Calculated properties

formula  functional  nearest surface Cu distance from adsorbate C [Å]  d_C–C of the adsorbed species [Å]  d_C–H of the adsorbed species [Å]
CHC on the (111) surface of copper  rev-vdW-DF2  1.89  1.30  1.09